compound, space group, method, E_f [eV/atom], expt.
VCu2Zn, Imm2, DFT-r2SCAN, -0.06, -
CuBiSb2, P-3m1, r2SCAN+rVV10, 0.13, -
triclinic Co₂MnO₅(OH), P1, DFT-r2SCAN, -1.37, -
monoclinic NaFeO₃, C2/m, DFT-r2SCAN, -1.46, -
1T-MoS2, P-3m1, r2SCAN+rVV10, -0.70, MoS2 (P63/mmc): formation enthalpy = -276 kJ/mol
YBiIn2O6, P21/m, r2SCAN+rVV10, -2.24, -
α-lithium aluminum hydride, -, DFT-r2SCAN, -0.20, "formation enthalpy = -116.3 kJ/mol, or -0.2009 eV/atom (298.15 K)"
Zr6Si, I4/mmm, DFT-r2SCAN, -0.13, -